DFT results

compound; space group; system; theory; formation energy [eV]
Ni2AgTe3; P-3m1; neutral Ag_Ni defect (next to 6 Te), 36-atom host supercell, chemical potentials taken from the elemental phases; r²SCAN+rVV10; 0.54